Computed values

crystal  system  method  remark  PE vs. resting slab + distant projectile [eV]
amorphous SiO2 with 1.4 free OH groups per nm²  one impact of a neutral 25 eV Kr atom, incident along the normal, aimed at a point 0.1 Å from the highest Si atom, on a line that passes 1.28 Å from O at the top and 1.96 Å from H 0.1 Å above the top, slab at 0 K, at the moment of the greatest force on the projectile  RPBE on r2SCAN geometries  not checked against measurements; one trajectory, not a mean; a learned potential made the glass  11.34
single free-standing layer of hexagonal BN  one impact of a neutral 25 eV Ar atom, incident along the normal, on a line that passes 0.08 Å from N at the top and 1.38 Å from B at the top, slab at 0 K, at the moment of the greatest force on the projectile  r2SCAN+rVV10 on r2SCAN geometries  not checked against measurements; one trajectory, not a mean  9.97
bare a-InGaZnO4 surface  one impact of a neutral 15 eV Ar atom, θi = 0°, aim point 0.1 Å off the centre of the largest gap between the top atoms, impact parameters 1.13 Å to O (1.8 Å below the top) and 1.83 Å to Zn (2.4 Å below the top), T = 0 K, at the instant of maximum force on the projectile  PBEsol on r2SCAN geometries  not checked against measurements; one trajectory, not a mean; a learned potential made the glass  3.34
Si(110), with one H on each top Si atom  one impact of a neutral 25 eV Ar atom, incident along the normal, on a line that passes 1.30 Å from H 1.2 Å above the top and 1.31 Å from Si at the top, slab at 0 K, at the moment of the greatest force on the projectile  RPBE on r2SCAN geometries  not checked against measurements; one trajectory, not a mean  15.41
fluorinated (-111) facet of m-HfO2 carrying 18.3 F per nm²  one impact of a neutral 25 eV Ar atom, incident at 55° from the normal, on a line that passes 1.61 Å from F 1.2 Å above the top and 1.79 Å from F 0.3 Å above the top, slab at 0 K, at the moment of the greatest force on the projectile  r²SCAN  not checked against measurements; one trajectory, not a mean  9.37
rearranged form of bare β-Si3N4(0001)  one impact of a neutral 35 eV Ar atom, incident along the normal, aimed at a point 0.1 Å from the middle of the widest gap between the top atoms, on a line that passes 0.24 Å from N 1.7 Å below the top and 1.54 Å from Si 1.9 Å below the top, slab at 0 K, at the moment of the greatest force on the projectile  r²SCAN  not checked against measurements; one trajectory, not a mean  12.70